{"compound": "Mg2Rh5ZnB2", "space_group": "P4/mbm", "system": "(100) surface", "method": "DFT-r2SCAN", "E_surf [J m⁻²]": 2.09}
{"compound": "Ga4Bi3As", "space_group": "P-43m", "system": "(110) surface", "method": "r²SCAN+rVV10", "E_surf [J m⁻²]": 0.54}
{"compound": "MgAl2Se4", "space_group": "P-42m", "system": "(1 0 0) surface plane", "method": "r²SCAN+rVV10", "remark": "may be polar", "E_surf [J m⁻²]": 1.29}
{"compound": "(NH4)5KTa6Cl20", "space_group": "Cm", "system": "(2 0 -1) surface plane", "method": "DFT-r2SCAN", "E_surf [J m⁻²]": 0.11}
{"compound": "KTlBiF6", "space_group": "P21/c", "system": "(1 0 0) surface plane", "method": "DFT-r2SCAN", "remark": "may be polar", "E_surf [J m⁻²]": 1.20}
{"compound": "rhombohedral aluminium fluoride", "system": "(01-12) surface plane", "method": "DFT-r2SCAN", "E_surf [J m⁻²]": 1.06}
{"compound": "Li6Mn2ON2S", "space_group": "P4mm", "system": "(1 0 1) surface plane", "method": "DFT-r2SCAN", "E_surf [J m⁻²]": 0.73}
{"compound": "cubic NaWO3", "system": "(2 1 0) surface plane", "method": "DFT-r2SCAN", "E_surf [J m⁻²]": 1.43}
{"compound": "tetragonal pentavanadium trisilicide", "system": "(0 0 1) surface plane", "method": "DFT-r2SCAN", "E_surf [J m⁻²]": 2.45}
{"compound": "dicalcium silicide", "space_group": "P4/nmm", "system": "(1 0 1) surface plane", "method": "DFT-r2SCAN", "E_surf [J m⁻²]": 0.54}
{"compound": "As2Te3", "space_group": "P63", "system": "(10-13) surface", "method": "r²SCAN+D4", "remark": "may be polar", "E_surf [J m⁻²]": 0.31}
{"compound": "Ni8Sn", "space_group": "I4/mmm", "system": "(4 1 1) surface plane", "method": "DFT-PBEsol", "E_surf [J m⁻²]": 2.15}
{"compound": "Fe6CoPt", "space_group": "Pm-3", "system": "(3 2 1) surface plane", "method": "DFT-r2SCAN", "E_surf [J m⁻²]": 2.31}
{"compound": "Ta3W", "space_group": "Pm-3n", "system": "(2 1 0) surface plane", "method": "DFT-r2SCAN", "E_surf [J m⁻²]": 2.77}
{"compound": "Cr2Mn", "space_group": "P-3m1", "system": "(20-21) surface plane", "method": "r²SCAN+rVV10", "E_surf [J m⁻²]": 2.01}
{"compound": "TiGeO3", "space_group": "R-3", "system": "(0001) surface", "method": "DFT-r2SCAN", "E_surf [J m⁻²]": 0.03}
{"compound": "thallium bismuth selenide", "space_group": "P63/mmc", "system": "(10-12) surface plane", "method": "r²SCAN+rVV10", "E_surf [J m⁻²]": 0.43}
{"compound": "Mn2NiAu", "space_group": "I4/mmm", "system": "(100) surface", "method": "DFT-r2SCAN", "E_surf [J m⁻²]": 1.38}
{"compound": "Hf2Nb2Mn6GaAl", "space_group": "P3m1", "system": "(01-11) surface plane", "method": "DFT-r2SCAN", "E_surf [J m⁻²]": 2.29}
{"compound": "GaTiSbO6", "space_group": "P-421m", "system": "(001) surface", "method": "DFT-r2SCAN", "E_surf [J m⁻²]": 1.31}
{"compound": "Ti5Mn7Sn4", "space_group": "P-43m", "system": "(210) surface", "method": "DFT-r2SCAN", "E_surf [J m⁻²]": 1.54}
{"compound": "arsenic selenide", "space_group": "C2/m", "system": "(1 1 -1) surface plane", "method": "r²SCAN+D4", "E_surf [J m⁻²]": 0.21}
{"compound": "Mg2SbI", "space_group": "I-42d", "system": "(1 0 1) surface plane", "method": "r²SCAN+rVV10", "E_surf [J m⁻²]": 0.38}
{"compound": "MnSb2O6", "space_group": "P-31m", "system": "(0001) surface", "method": "DFT-r2SCAN", "E_surf [J m⁻²]": 0.68}
{"compound": "Sc4O", "space_group": "Cmce", "system": "(110) surface", "method": "DFT-r2SCAN", "E_surf [J m⁻²]": 1.38}
{"compound": "pseudobrookite-type Ga2TiO5", "system": "(0 0 1) surface plane", "method": "DFT-r2SCAN", "E_surf [J m⁻²]": 1.09}
{"compound": "BaB3C2N", "space_group": "C2", "system": "(0 0 1) surface plane", "method": "DFT-r2SCAN", "remark": "may be polar", "E_surf [J m⁻²]": 1.14}
{"compound": "HfMn3Co3Ni", "space_group": "R-3m", "system": "(11-20) surface", "method": "DFT-r2SCAN", "E_surf [J m⁻²]": 2.31}
{"compound": "MnGa", "space_group": "I41/amd", "system": "(1 1 2) surface plane", "method": "DFT-r2SCAN", "E_surf [J m⁻²]": 1.15}
{"compound": "niobium diarsenide", "space_group": "C2/m", "system": "(4 0 -1) surface plane", "method": "DFT-r2SCAN", "E_surf [J m⁻²]": 1.36}
{"compound": "orthorhombic barium disilicide", "system": "(2 1 0) surface plane", "method": "DFT-r2SCAN", "E_surf [J m⁻²]": 0.48}
{"compound": "MgScV2MoN5", "space_group": "P63mc", "system": "(10-17) surface plane", "method": "DFT-PBEsol", "E_surf [J m⁻²]": 1.92}